vdW-DF-cx+SOC gives tetragonal Sn4Ir3CoMg4 [I-42m] (remark: doubtful: it includes the strain energy of another functional's geometry) an energy of mixing ΔE_mix (reference states: MgCoSn and MgIrSn, both in space group P4/nmm) of 1.570 meV per atom.